* first transition state in the aqueous cleavage of the B-O bond of B(OH)F-OSi(OH)3 (a cluster model of borosilicate glass) by H2F3⁻, 3 further explicit waters, etchant at 1 mol/L, associative path; at this point: B-F forms and 2 H transfers: ωB97M-V/SMD//B3LYP-D4 bond order (Wiberg) of the B–O linkage to the departing fragment 0.96, partial charge on the central B from IAO population analysis 1.02 e, partial charge on the leaving oxygen from intrinsic atomic orbital analysis -0.87 e, Wiberg bond order of the B–F bond being formed 0.18